AuPd2Zn (space group P4/mmm)
functional: HSE
remark: doubtful: it relaxed to a cell whose proportions differ from the given one's by over 8%
calculated band gap: 0.00 eV

Zn6Te5S (space group Cm), ε_biax = +2% in the (001) plane, all other strains zero
functional: HSE06+D3(BJ)
lowest optical phonon at the zone centre (negative if imaginary): 41.26 cm⁻¹

Sc2TaNbSe8 (space group C2)
functional: r²SCAN
volume: 23.2 Å³/atom

BBr3 (space group P63/m), at 4 gigapascals
functional: PBEsol+D3
lowest optical phonon at the zone centre (negative if imaginary): 55.75 cm⁻¹